Simulation summary

| crystal | space group | functional | remark | energy of mixing ΔE_mix (reference states: Sn2S3Se and Sn2S3Te, both in space group P-3m1) [meV per atom] |
|---|---|---|---|---|
| S6SeSn4Te | P3m1, No. 156 | r2SCAN | doubtful: it includes the strain energy of another functional's geometry | 2.566 |